Computed values

* LiH [Fm-3m]: GW (G₀W₀@PBEsol) theoretical bandgap 4.66 eV
* monoclinic Mn2SiGe(100) surface [P2_1], d_slab = 9.1 Å: GGA-PBEsol theoretical bandgap 0.00 eV
* MgO [Fm-3m], (110) surface, 8.9 Å film: r²SCAN theoretical bandgap 2.61 eV; vs measured: bulk MgO (Fm-3m): band gap 7.8 eV (direct)
* tetragonal InSc3N4(110) surface [P4/mmm], d_slab = 6.8 Å: GGA-PBE theoretical bandgap 1.08 eV
* 4H-Ge: AM05 theoretical bandgap 0.00 eV
* MgCd2Zn2Te5 [R3m], (11-20) surface, 8.9 Å film: r²SCAN theoretical bandgap 2.19 eV
* pyrite-type RuS2 [Pa-3], (001) surface, 5.6 Å film: HSE theoretical bandgap 2.03 eV; vs measured: bulk RuS2 (Pa-3): band gap 1.4 eV
* tetragonal InAgTi2(110) surface [P4mm], d_slab = 9.3 Å: DFT-LDA theoretical bandgap 0.00 eV
* trigonal GeSSe [P3m1], isolated sheet, number of layers: 2: HSE (remark: doubtful: the step to a band edge, which was taken from another method's bands, may not hold here) theoretical bandgap 0.57 eV
* ZnCdTe2 [P-4m2]: r²SCAN theoretical bandgap 1.35 eV
* cubic Li4NbTi3 [Im-3m]: GGA-PBEsol theoretical bandgap 0.00 eV
* orthorhombic Al4NiTi(010) surface [Amm2], d_slab = 7.8 Å: GGA-PBEsol theoretical bandgap 0.00 eV
* monoclinic Pt4S3Se4Te [Pm]: DFT-LDA theoretical bandgap 0.00 eV
* ZnSiO3 [C2/m]: AM05 theoretical bandgap 2.66 eV
* Ga4AlP5 [Imm2]: r²SCAN+D3(BJ) theoretical bandgap 1.84 eV
* tetragonal PbB2C2 [I4/mcm]: GGA-PBEsol theoretical bandgap 0.00 eV